1. Sn3S2Te2Se2, ultrathin sheet: DFT-PBEsol enthalpy of formation -0.2 eV atom⁻¹
2. TiAg3 intermetallic [No. 221], (111) surface, 4.7-Å-thick slab: DFT-PBEsol electronic density of states near the Fermi level (within about 0.2 eV) 1.223 states/eV per atom, spin polarization ratio near the Fermi energy 50.28 %, max. atomic spin moment m_s 0.963 μ_B
3. SnGeSiN4 [No. 11], (010) surface, 7.9-Å-thick slab: PET-OMat-S (machine-learned potential) surface energy σ 1.7 J m⁻²
4. CeAgZnAs2 [P3m1], (11-20) surface, 6.5 Å film: PET-OMat-S (machine-learned potential) surface energy σ 0.7 J m⁻²
5. Nb2Ru3Co3 intermetallic [No. 115], gold dopant on a ruthenium site (next to 4 Co, 4 Nb and 4 Ru), 8.33% Au doping: DFT-PBE electronic density of states near the Fermi level (within about 0.4 eV) 1.023 states/eV per atom
6. scandium titanium nitride (ScTiN2) [No. 166], neutral antisite titanium on the scandium sublattice, 28-atom simulation cell, with respect to the elemental phases: DFT-PBE (remark: doubtful: it includes the strain energy of another functional's geometry) E_f 0.3 eV
7. iridium cobalt nickel silicide (IrCo2NiSi4) [No. 6], copper dopant on a cobalt site (site 1 of 2), on 1 of 8 sublattice sites: DFT-PBEsol substitutional energy 1.2 eV
8. C14 ZrAl2 [P63/mmc]: DFT-PBE cell volume per atom 18 Å3/atom
9. LiOH [P4/nmm], sheet, 4 layers: r²SCAN+D3(BJ) out-of-plane distance between the outermost atoms 16.03 Å, average spacing between adjacent layers 4.139 Å
10. WMoS4 [Pm], sheet, 1 layer: PBE+D3(BJ) nearest-neighbor distance averaged over all atoms 2.405 Å, out-of-plane distance between the outermost atoms 3.145 Å, unit-cell edge length a 3.156 Å, b lattice parameter 5.467 Å
11. antifluorite Mg2Ge [Fm-3m], (111) surface, 3.7 Å film: MACE-MPA-0 (machine-learned potential) surface energy σ 0.7 J m⁻²
12. Sr3CaAs2H2 [Fmmm]: MACE-MPA-0 (machine-learned potential) bulk modulus B_0 39 GPa
13. AlWCN [No. 156], neutral nitrogen monovacancy, cell size N_atoms = 36: DFT-PBE mean radial shift ⟨Δr⟩ of the defect's first neighbours (negative if inward) -0.121 Å, maximum host-atom displacement 0.185 Å
14. chalcopyrite AgAlS2, copper dopant on a silver site, on 1 of 8 sublattice sites: DFT-PBE (remark: doubtful: it includes the strain energy of another functional's geometry) substitutional energy 0.0 eV
15. ordered Sn0.5Si0.5O2 [No. 65], bismuth dopant on a silicon site, 1-in-4 doping, with +1.5% equibiaxial strain parallel to (001), a {001} plane of the underlying tetragonal lattice: DFT-PBEsol unit-cell edge length a 6.370 Å, b lattice parameter 6.533 Å, c 3.073 Å, mean distance between the dopant and its 6 nearest neighbours 2.186 Å, relative change in volume per atom 4.944 %
16. Fe3CoPtNi intermetallic [No. 156], (11-20) surface, 4.0-Å-thick slab: DFT (LDA) surface energy σ 2.5 J m⁻²